DFT results

r2SCAN run on amorphous In-Ga oxide (In:Ga = 1:2), O atom (bonded to 3 Ga; 3.55 Å from the defect) at interstitial H (charge -1; as a hydroxyl; nearest metals Ga at 2.4 Å, In at 2.7 Å, Ga at 2.8 Å, Ga at 3.1 Å and Ga at 3.2 Å) (remark: not checked against measurements; a learned potential made the glass; metals trap two of the electrons, and in HSE06 such forms are almost never as stable as charge +1; includes a lasting rearrangement of the glass; without the cell's charged background, about 0.2 eV higher per unit of positive charge; with the core hole its sign may differ) finished: O 1s BE shift (initial state only) vs. mean O BE of the defect-free film = 0.09 eV, initial-state oxygen 1s core-electron binding energy minus that of the same atom without the defect = -0.13 eV